According to r2SCAN+rVV10, the etch step O2(g) → O (on 1 Ir) + O (on 3 Ir) (O2 breaking its O-O bond) on bare iridium (111) facet (A = 1.02 nm² per surface cell) has a ZPE correction to the activation energy from the adsorbed state of -0.04 eV, a ZPE correction to E_TS (referenced to separated reactants) of 0.01 eV, a zero-point energy contribution to the adsorption energy prior to reaction of 0.05 eV and a zero-point energy correction to the reaction energy, from separated reactants to product of 0.03 eV.
According to B3LYP-D4/C-PCM, the fourth transition state in the aqueous cleavage of the Si-N bond of Si(SiH3)(NH2)2-NHSiH3 (a cluster model of silicon-rich nitride) by HF with H3O⁺ (3 further explicit waters, etchant at 1 mol/L, its parts already together, associative path; at this point: 2 H transfers) has an interatomic distance r(Si-N) for the bond to the departing group of 1.866 Å and an absolute value of the imaginary frequency of 628 1/cm.
At the PBEsol (partly with r2SCAN force constants) + T-matrix level, Ge at the C position (Ge(C)) in 3C-silicon carbide (F-43m) (zero net charge) (remark: not checked against measurements) shows a phonon-scattering resonance frequency f_res of 4.8 THz.
According to ωB97M-V/SMD//B3LYP-D4, the aqueous Si(OSiH3)2(NH2)-OSiH3 + HF + H3O⁺ reaction (Si–O cleavage, silicon oxynitride cluster model) (3 additional explicit water molecules, 1 M preassociated etchant, associative pathway) (remark: this method missed its lab check; the change with temperature is unreliable; probably overstates the barrier, as another protonated group would leave first) has an overall free-energy barrier ΔG‡ (80 °C, largest climb from the reactants or any earlier minimum) of 39.0 kJ mol⁻¹ and a log₁₀(k_TST/s⁻¹) per bond (80 °C, [preassociated etchant] = 1 M) of 7.1.
At the DFT-LDA level, anatase TiO2 co-doped with 1 Ca and 2 Ta on Ti sites per 16 formula units (lowest-energy config. found, stress σ = 0, s.g. P1, ideal anatase axes a ≤ b) (remark: the same calculation in r2SCAN+rVV10 missed its lab check; the cell is polar, so this may be a frozen ferroelectric's response) shows a soft-mode frequency along the a axis of 39 1/cm, a b-axis soft-mode frequency of 151 1/cm, a frequency of the c-polarised soft phonon of 306 1/cm, a fraction of the a-axis ionic permittivity due to the soft mode of 0.25, a Δε_soft/ε_ion along b of 0.12 and a soft-mode share of the c-axis lattice permittivity of 0.10.
According to r2SCAN meta-GGA, a Ga atom (bonded to 4 O; 3.86 Å from the defect) at an O vacancy (charge 0; the missing O was bonded to 3 Ga; nearest metals Ga at 1.5 Å, Ga at 1.6 Å, Ga at 2.2 Å, Ga at 3.5 Å and Ga at 3.9 Å) in a-In-Ga-O (cation ratio In:Ga = 1:5) (remark: such values missed their lab check; a learned potential made the glass) has a C_Q(⁷¹Ga) of -11.0 MHz and an asymmetry parameter of the nuclear quadrupole interaction of 0.53.
At the r2SCAN+rVV10 level, monoclinic P21/c HfO2 with 3.12% cation-site Mg doping and 1.56% of O sites vacant for charge compensation (lattice-matched to the polar phase's (111) plane under -2% biaxial strain, own minimum-energy orientation, cation disorder from a single Hf31MgO63 SQS) (remark: not checked against measurements; the monoclinic phase is strongly distorted) shows a pseudocubic short-axis length of 5.016 Å, a second-longest pseudocubic lattice parameter of 5.138 Å and a longest edge of the pseudocubic cell of 5.331 Å.
At the rev-vdW-DF2 level, TiCpCl3 adsorbed on N/Ti-terminated TiN(100) shows a ZPE change on adsorption of -0.01 eV, a net atoms-in-molecules (AIM) charge of the adsorbate of -0.85 e, a Δφ on adsorption at 1.07 nm² per adsorbate of 0.28 eV and a highest harmonic vibrational frequency of the adsorbate of 3161 1/cm.